Calculated properties

## telluronevskite (Bi₃TeSe₂) in P3̄m1
rev-vdW-DF2 results
magnetic moment: 0.0 μB/atom

## Ni₄MnHf in F4̄3m
DFT (r2SCAN) results
magnetic moment: 0.8 μB/atom

## AlSc₃C₂ in P6₃/mmc
DFT (r2SCAN) results
remark: the magnetic order is undecided
magnetic moment: 0.2 μB/atom

## Ti₃HgN₂ in P6₃/mmc
DFT (r2SCAN) results
magnetic moment: 0.0 μB/atom

## Mo₂TaTi₂ in I4/mmm
r2SCAN+rVV10 results
remark: the magnetic order is undecided
magnetic moment: 0.2 μB/atom

## tetragonal Ru₂Ge₃
hybrid DFT (HSE06) results
magnetic moment: 0.0 μB/atom

## β-Mg₂₄Y₅
DFT (PBEsol) results
magnetic moment: 0.0 μB/atom

## Ti₃Zr₂Ge₄ in P2₁/c
DFT (r2SCAN) results
magnetic moment: 0.0 μB/atom

## PdSrSb in Pnma
DFT (r2SCAN) results
magnetic moment: 0.0 μB/atom

## Bi2Ge3Se6 in R-3m
optB86b-vdW results
magnetic moment: 0.0 μB/atom

## Zr₂HfN₄ in I4̄2d
DFT (r2SCAN) results
magnetic moment: 0.0 μB/atom

## HgMgSe₂ in Pmn2₁
r2SCAN+rVV10 results
magnetic moment: 0.0 μB/atom

## Hf3Co2Si3 in Cmcm
DFT (r2SCAN) results
remark: the magnetic order is undecided
magnetic moment: 0.2 μB/atom

## Hf6NiGa2 in P-62m
DFT (r2SCAN) results
magnetic moment: 0.0 μB/atom

## FeNiSb4 in P21/c
DFT (r2SCAN) results
magnetic moment: 0.0 μB/atom

## NdCI in C2/m
vdW-DF-cx results
remark: 4f moments left out
magnetic moment: 0.0 μB/atom